Computed values

[r²SCAN] Ta2Rh3Pd3 [#47]: Fermi-level density of states = 0.46 per eV per atom
[HSE] C2H7N7O3 [#43]: calculated energy gap = 4.98 eV
[HSE] Pd8In2Te [#123]: calculated energy gap = 0.00 eV
[r²SCAN] YBiO2F2 [P-4m2]: electron DOS mass mde = 0.45 m_e, effective density of states for electrons at room temperature = 7.6e+18 per cm³, energy separation to the next conduction band = 2.40 eV, valence-band hole effective mass = 1.6 m_e, mdh* = 2.2 m_e, effective valence band density of states (300 K) = 8.3e+19 per cm³
[r2SCAN+rVV10] osmium oxypentafluoride (OsOF5) [#33]: number of electrons in occupied 5d states per Os atom = 4.6, VBM-referenced center of mass of the occupied Os 5d partial DOS = -6.44 eV, number of electrons in occupied 2p states per O atom = 4.2, VBM-referenced center of mass of the occupied O 2p partial DOS = -4.16 eV, number of electrons in occupied 2p states per F atom = 5.4, VBM-referenced center of mass of the occupied F 2p partial DOS = -3.65 eV
[r²SCAN] Cs4IrO4 [C2/m]: C11 = 42.9 GPa, C12 = 22.8 GPa, C13 = 18.1 GPa, C22 = 65.4 GPa, C23 = 14.5 GPa, C33 = 48.7 GPa
[r2SCAN+rVV10] Zn(HF)2(AsF6)2 [#2]: number of electrons in occupied 3d states per Zn atom = 10, VBM-referenced center of mass of the occupied Zn 3d partial DOS = -2.46 eV, number of electrons in occupied 4s states per As atom = 0.6, VBM-referenced center of mass of the occupied As 4s partial DOS = -8.61 eV, number of electrons in occupied 4p states per As atom = 0.9, VBM-referenced center of mass of the occupied As 4p partial DOS = -4.66 eV
[r2SCAN+U] Fe3Sb(PO4)6 [#146]: number of electrons in occupied 3p states per P atom = 1.0, DOS-weighted average of E − EF over occupied P 3p states = -5.07 eV, number of electrons in occupied 2p states per O atom = 5.0, DOS-weighted average of E − EF over occupied O 2p states = -2.94 eV
[r²SCAN] CuAl [#19]: ε2^inter(3 eV) = 14, ε2^inter(5 eV) = 6.3
[r²SCAN] La2Si3O9 [#12]: average electron effective mass = 9.80 m_e
[r²SCAN] lanthanum indium oxide (LaInO3) [#185]: average Bader volume of La = 18.2 Å^3, average Bader volume of In = 14.4 Å^3, average Bader volume of O = 15.3 Å^3
[r2SCAN+rVV10] K2AlBr5 [#107]: in-plane electron effective mass m*ab = 0.45 m_e, electron effective mass along c = 0.62 m_e